Simulation summary

* unsupported (001) nanosheet comprising 6 cationic layers of t-Hf0.5Zr0.5O2 (P42/nmc), indexed on a 3.6 × 3.6 × 5.2 Å cell, Hf and Zr in alternate planes, at +3% biaxial strain, bare, held to its symmetry: HSE06 on r2SCAN+rVV10 geometries (remark: not checked against measurements) ΔE_bulk of the parent crystal at the same strain vs. the strain-free m-phase (P21/c) 239.6 meV per cation
* (111)-cut slab of cubic HfO2 (P-43m) with 5 cationic layers and vacuum on both sides, at -6% biaxial strain, bare, held to its symmetry: one-shot HSE06 on r2SCAN+rVV10 orbitals and geometries (remark: not checked against measurements) ΔE_bulk of the parent crystal at the same strain vs. the strain-free m-phase (P21/c) 334.0 meV per cation
* isolated slab with 8 metal-atom layers built from bulk ferroelectric Pca21 ZrO2 in the (011) orientation, polar axis c, at +3% biaxial strain, bare, faces named by its polarization as cut: HSE06 on r2SCAN+rVV10 geometries (remark: not checked against measurements) ΔE_bulk of the parent crystal at the same strain vs. the strain-free m-phase (P21/c) 125.5 meV per cation